Simulation summary

## monoclinic MgCoS2 (P21/m, no. 11)
r2SCAN+rVV10 results
largest atomic moment: 1.69 μB
magnetisation: 0.00 T
size of the spin polarisation at Fermi level: 0.00 %

## monoclinic Ni2Pd3 (C2/m, no. 12)
DFT (r2SCAN) results
largest atomic moment: 1.05 μB
magnetisation: 0.48 T
size of the spin polarisation at Fermi level: 72 %
lead of parallel spins over the best other order: 47 meV per magnetic atom

## TiMnAuP (Pm)
r2SCAN+rVV10 results
largest atomic moment: 4.19 μB
magnetisation: 0.00 T
size of the spin polarisation at Fermi level: 1 %
lead of parallel spins over the best other order: -119 meV per magnetic atom

## monoclinic Ti2GeO3 (C2, no. 5)
r2SCAN+U results
largest atomic moment: 0.63 μB
magnetisation: 0.00 T